According to rVV10, the (110) surface of ordered Zr0.5Ti0.5N (No. 123) (8.9 Å thick) has a N(E) within ~0.2 eV of E_F of 0.530 states/eV per atom.

At the r2SCAN level, the (001) surface of Co2NiCu2 (No. 71) (18.6 Å thick) shows a N(E) within ~0.2 eV of E_F of 0.820 states/eV per atom, a spin polarization near the Fermi level of -61.37 % and a max. atomic spin moment m_s of 2.048 μ_B.

At the PBEsol level, the (110) surface of CaF2-type CoSi2 (3.8 Å thick) shows a N(E) within ~0.2 eV of E_F of 0.624 states/eV per atom.

At the PBEsol level, the (100) surface of TiGeSb (No. 129) (7.4 Å thick) shows a N(E) within ~0.2 eV of E_F of 0.751 states/eV per atom.

At the PBE level, the (100) surface of ZrTiGe2Si2 (C2) (6.6 Å film) shows a N(E) within ~0.2 eV of E_F of 0.591 states/eV per atom.

At the PBEsol level, the (100) surface of CoNi2 (No. 12) (12.0 Å thick) shows a N(E) within ~0.2 eV of E_F of 1.366 states/eV per atom, a spin polarization near the Fermi level of -76.10 % and a max. atomic spin moment m_s of 1.787 μ_B.

At the r2SCAN+rVV10 level, the (101) surface of NaBi (P4/mmm) (11.3 Å film) (remark: doubtful) shows a N(E) within ~0.2 eV of E_F of 0.502 states/eV per atom.

At the PBEsol level, the (001) surface of PdAu2 (No. 139) (17.8 Å thick) shows a N(E) within ~0.2 eV of E_F of 0.444 states/eV per atom.

At the r2SCAN level, PtPdSi2 (No. 11) shows a N(E) within ~0.2 eV of E_F of 0.232 states/eV per atom.

According to PBEsol, the (0001) surface of rhombohedral Bi (No. 166) (11.6 Å thick) (remark: doubtful) has a N(E) within ~0.2 eV of E_F of 0.102 states/eV per atom.

At the PBEsol level, the (100) surface of Mn2Au5 (No. 12) (13.5 Å thick) shows a N(E) within ~0.2 eV of E_F of 0.392 states/eV per atom, a spin polarization near the Fermi level of -24.05 % and a max. atomic spin moment m_s of 3.967 μ_B.

According to PW91, the (100) surface of Li2BaSi (No. 59) (7.0 Å thick) has a N(E) within ~0.2 eV of E_F of 0.540 states/eV per atom.

According to r2SCAN, a film with its surfaces parallel to the (001) planes of AgCu (thickness ≈ 9 Å, Ir substituted for the outermost Ag) (remark: doubtful: the average over energy may be far from the value at the Fermi level itself, and can even change the other way) has a N(E) within ~0.2 eV of E_F of 0.603 states/eV per atom.

According to PBEsol, the (100) surface of Pd2GeSi (Pmn21) (6.9 Å film) has a N(E) within ~0.2 eV of E_F of 0.368 states/eV per atom.

According to LDA, the (11-20) surface of BaGa4Sn (P3m1) (7.1 Å film) has a N(E) within ~0.2 eV of E_F of 0.251 states/eV per atom.

At the PBE level, LaAl2Ge2 (P-3m1) shows a N(E) within ~0.2 eV of E_F of 0.375 states/eV per atom.

At the PBEsol level, the (100) surface of TaW (No. 65) (4.9 Å thick) shows a N(E) within ~0.2 eV of E_F of 1.332 states/eV per atom.

At the r2SCAN level, the (100) surface of Cu2Sb-type MnAlGe (3.8 Å thick) shows a N(E) within ~0.2 eV of E_F of 0.574 states/eV per atom, a spin polarization near the Fermi level of -47.14 % and a max. atomic spin moment m_s of 3.687 μ_B.

According to PBEsol, the (010) surface of ScMnNi2P2 (No. 26) (20.6 Å thick) has a N(E) within ~0.2 eV of E_F of 0.648 states/eV per atom, a spin polarization near the Fermi level of -13.71 % and a max. atomic spin moment m_s of 2.919 μ_B.

According to revPBE, a 2D form of TiSSe (No. 156) (1-layer-thick film) has a N(E) within ~0.2 eV of E_F of 0.254 states/eV per atom.

According to PBEsol, the (010) surface of WGeSi (No. 8) (4.6 Å thick) has a N(E) within ~0.2 eV of E_F of 0.559 states/eV per atom.

According to optB88-vdW, the (010) surface of Ni2AlAs (No. 26) (17.0 Å thick) has a N(E) within ~0.2 eV of E_F of 0.479 states/eV per atom.

At the RPBE level, a (001) film of TiSi2 (about 11 Å thick) shows a N(E) within ~0.2 eV of E_F of 0.583 states/eV per atom.

At the PBE level, the (11-20) surface of IrAl3 (No. 194) (8.6 Å thick) shows a N(E) within ~0.2 eV of E_F of 0.292 states/eV per atom.

According to PBE, the (010) surface of HfZr2CN2 (No. 44) (6.9 Å thick) has a N(E) within ~0.2 eV of E_F of 0.298 states/eV per atom.

At the PBEsol level, the (110) surface of PtAl (P4/mmm) (11.4 Å film) shows a N(E) within ~0.2 eV of E_F of 0.293 states/eV per atom.

At the PBE level, the (110) surface of RuNiAl3 (I4mm) (4.3 Å film) shows a N(E) within ~0.2 eV of E_F of 0.552 states/eV per atom.

At the LDA level, KFe2As2 (No. 139) shows a N(E) within ~0.2 eV of E_F of 0.928 states/eV per atom, a spin polarization near the Fermi level of -62.93 % and a max. atomic spin moment m_s of 0.709 μ_B.

According to LDA (VWN)+SOC, HgAg3 (No. 221) has a N(E) within ~0.2 eV of E_F of 0.254 states/eV per atom and an avg. Fermi velocity v_F of 12.80 10⁵ m/s.

According to vdW-DF, a (110) film of NiAl (about 12 Å thick, with Sn for the outermost Al) has a N(E) within ~0.2 eV of E_F of 0.488 states/eV per atom.

According to PBEsol, a 2D form of NbMoS4 (No. 8) (thickness of 2 layers) has a N(E) within ~0.2 eV of E_F of 0.494 states/eV per atom.

According to RPBE, the (0001) surface of hcp Li (P63/mmc) (7.6 Å film) has a N(E) within ~0.2 eV of E_F of 0.524 states/eV per atom.